Compound; System; Method; Remark; Result
amorphous indium-zinc oxide (5:1 In:Zn); "In atom (bonded to 5 O; 2.77 Å from the defect) at interstitial H (charge +1; as a hydroxyl; nearest metals In at 2.6 Å, In at 2.8 Å, In at 2.9 Å, In at 2.9 Å and In at 3.1 Å)"; r2SCAN; "such values missed their lab check, which had only other elements; a learned potential made the glass"; "quadrupole coupling constant C_Q of ¹¹⁵In 316 MHz; electric field gradient asymmetry parameter 0.74"
amorphous In-Ga-Zn-O (In:Ga:Zn = 4:1:1); "In atom (bonded to 6 O; 3.97 Å from the defect) at interstitial H (charge +1; as a hydroxyl; nearest metals Zn at 2.5 Å, In at 2.6 Å, In at 2.6 Å, In at 3.3 Å and Zn at 3.4 Å)"; LAK on r²SCAN geometries; "such values missed their lab check, which had only other elements; a learned potential made the glass; the sign means little, as η is near 1"; quadrupole coupling constant C_Q of ¹¹⁵In 236 MHz
amorphous indium-gallium oxide (3:1 In:Ga); "In atom (bonded to 6 O; 3.01 Å from the defect) at an O vacancy holding two H (charge +2; as one H on metal and a hydroxyl; the missing O was bonded to 2 In and 2 Ga; nearest metals Ga at 1.8 Å, In at 2.4 Å, Ga at 2.4 Å, In at 2.4 Å and Ga at 3.4 Å)"; HSE06 on r²SCAN geometries; "such values missed their lab check, which had only other elements; a learned potential made the glass; the sign means little, as η is near 1"; quadrupole coupling constant C_Q of ¹¹⁵In 358 MHz
amorphous indium-gallium oxide (1:2 In:Ga); "In atom (bonded to 6 O; 3.91 Å from the defect) at an O vacancy holding one H (charge +1; as H on metal; the missing O was bonded to 2 In and 1 Ga; nearest metals Ga at 1.9 Å, In at 2.7 Å, Ga at 3.0 Å, Ga at 3.2 Å and In at 3.2 Å)"; HSE06 on r²SCAN geometries; "such values missed their lab check, which had only other elements; a learned potential made the glass"; quadrupole coupling constant C_Q of ¹¹⁵In -194 MHz
amorphous In-Ga oxide (In:Ga = 2:1); "In atom (bonded to 5 O; 2.66 Å from the defect) at an O vacancy with one H 4.4 Å away (charge +1; as H on metal; the missing O was bonded to 1 In and 2 Ga; the metals nearest to the vacant site are Ga at 2.1 Å, Ga at 2.5 Å, In at 2.7 Å, In at 3.1 Å and Ga at 3.2 Å)"; HSE06 on r²SCAN geometries; "such values missed their lab check, which had only other elements; a learned potential made the glass"; quadrupole coupling constant C_Q of ¹¹⁵In 201 MHz
amorphous In-Ga-Zn oxide (In:Ga:Zn = 5:1:6); In atom (bonded to 6 O at 2.10 to 2.27 Å), defect-free, quenched sample 6; r²SCAN with semicore states; "such values missed their lab check, which had only other elements; a learned potential made the glass"; quadrupole coupling constant C_Q of ¹¹⁵In -72 MHz
amorphous In-Ga-Zn oxide (In:Ga:Zn = 5:1:3); "In atom (with a share of the trapped electrons; neighbours O at 2.16, 2.29, 2.31, 2.32 and 2.43 Å; nearest metal In at 2.92 Å; 1.91 Å from the defect) at an O vacancy holding one H (charge -1; as H on metal; the missing O was bonded to 4 In; nearest metals In at 1.8 Å, In at 1.9 Å, In at 2.1 Å, In at 2.8 Å and Ga at 3.7 Å)"; HSE06 on r²SCAN geometries; "such values missed their lab check, which had only other elements; a learned potential made the glass; it may ionize in a larger cell; metals trap two of the electrons, and in HSE06 such forms are almost never as stable as charge +1"; "quadrupole coupling constant C_Q of ¹¹⁵In 215 MHz; electric field gradient asymmetry parameter 0.82"
amorphous indium-zinc oxide (1:2 In:Zn); "In atom (bonded to 6 O; 2.87 Å from the defect) at interstitial H (charge +1; as a hydroxyl; nearest metals Zn at 2.3 Å, In at 2.7 Å, Zn at 2.8 Å, In at 2.9 Å and Zn at 3.0 Å)"; HSE06 on r²SCAN geometries; "such values missed their lab check, which had only other elements; a learned potential made the glass; includes a lasting rearrangement of the glass"; quadrupole coupling constant C_Q of ¹¹⁵In 173 MHz
amorphous In-Ga-Zn-O (In:Ga:Zn = 3:2:1); "In atom (bonded to 6 O; 3.49 Å from the defect) at an O vacancy (charge 0; the missing O was bonded to 1 In, 1 Ga and 2 Zn; nearest metals Ga at 1.7 Å, Zn at 2.0 Å, In at 2.4 Å, Zn at 2.5 Å and Ga at 3.2 Å)"; r2SCAN; "such values missed their lab check, which had only other elements; a learned potential made the glass"; "quadrupole coupling constant C_Q of ¹¹⁵In 100 MHz; electric field gradient asymmetry parameter 0.47"
amorphous indium-gallium oxide (1:5 In:Ga); "In atom (bonded to 6 O; 3.68 Å from the defect) at an O vacancy holding one H (charge +1; as H on metal; the missing O was bonded to 3 Ga; nearest metals Ga at 2.0 Å, Ga at 2.1 Å, Ga at 2.2 Å, In at 3.5 Å and In at 3.7 Å)"; r2SCAN; "such values missed their lab check, which had only other elements; a learned potential made the glass"; "quadrupole coupling constant C_Q of ¹¹⁵In -219 MHz; electric field gradient asymmetry parameter 0.78"
amorphous In2O3; In atom (bonded to 5 O at 2.05 to 2.17 Å), defect-free, quenched sample 6; r²SCAN with semicore states; "such values missed their lab check, which had only other elements; a learned potential made the glass"; quadrupole coupling constant C_Q of ¹¹⁵In -235 MHz
amorphous indium-zinc oxide (2:1 In:Zn); In atom (bonded to 5 O at 2.08 to 2.29 Å), pristine structure from quench run 4; LAK on r²SCAN geometries; "such values missed their lab check, which had only other elements; a learned potential made the glass"; quadrupole coupling constant C_Q of ¹¹⁵In -276 MHz
amorphous indium-zinc oxide (1:1 In:Zn); "In atom (bonded to 6 O; to 5 O without the defect; 3.94 Å from the defect) at interstitial H (charge -1; as a hydroxyl; nearest metals In at 2.6 Å, In at 2.7 Å, In at 3.2 Å, In at 3.2 Å and In at 3.4 Å)"; HSE06 on r²SCAN geometries; "such values missed their lab check, which had only other elements; a learned potential made the glass; it may ionize in a larger cell; metals trap two of the electrons, and in HSE06 such forms are almost never as stable as charge +1"; quadrupole coupling constant C_Q of ¹¹⁵In 124 MHz
amorphous In-Ga-Zn-O (In:Ga:Zn = 3:1:1); "In atom (bonded to 5 O; 2.51 Å from the defect) at interstitial H (charge +1; as a hydroxyl; nearest metals In at 2.5 Å, Ga at 2.6 Å, In at 2.7 Å, In at 2.7 Å and In at 2.7 Å)"; r2SCAN; "such values missed their lab check, which had only other elements; a learned potential made the glass; the sign means little, as η is near 1"; "quadrupole coupling constant C_Q of ¹¹⁵In 210 MHz; electric field gradient asymmetry parameter 0.97"
amorphous In-Ga-Zn-O (In:Ga:Zn = 1:1:4); In atom (bonded to 6 O at 2.10 to 2.48 Å), pristine structure from quench run 6; r²SCAN with semicore states; "such values missed their lab check, which had only other elements; a learned potential made the glass"; quadrupole coupling constant C_Q of ¹¹⁵In 387 MHz
amorphous In-Ga-Zn oxide (In:Ga:Zn = 10:1:1); In atom (bonded to 5 O at 2.07 to 2.27 Å), defect-free, quenched sample 5; r²SCAN with semicore states; "such values missed their lab check, which had only other elements; a learned potential made the glass"; quadrupole coupling constant C_Q of ¹¹⁵In 224 MHz
amorphous indium-gallium oxide (1:1 In:Ga); "In atom (bonded to 4 O; to 5 O without the defect; 3.89 Å from the defect) at an O vacancy with one H 3.3 Å away (charge -1; as H on metal; the missing O was bonded to 1 In and 2 Ga; the metals nearest to the vacant site are In at 1.5 Å, Ga at 1.7 Å, Ga at 2.7 Å, Ga at 3.5 Å and In at 3.7 Å)"; LAK on r²SCAN geometries; "such values missed their lab check, which had only other elements; a learned potential made the glass; metals trap two of the electrons, and in HSE06 such forms are almost never as stable as charge +1"; quadrupole coupling constant C_Q of ¹¹⁵In 266 MHz
amorphous In-Ga-Zn-O (In:Ga:Zn = 2:3:1); "In atom (with a share of the trapped electrons; neighbours O at 2.18, 2.20, 2.28, 2.45 and 2.45 Å; nearest metal Ga at 2.65 Å; 4.14 Å from the defect) at interstitial H (charge -1; as a hydroxyl; nearest metals Ga at 2.4 Å, Zn at 2.6 Å, In at 2.8 Å, Ga at 3.0 Å and Ga at 3.1 Å)"; r2SCAN; "such values missed their lab check, which had only other elements; a learned potential made the glass; metals trap two of the electrons, and in HSE06 such forms are almost never as stable as charge +1; includes a lasting rearrangement of the glass"; "quadrupole coupling constant C_Q of ¹¹⁵In -353 MHz; electric field gradient asymmetry parameter 0.39"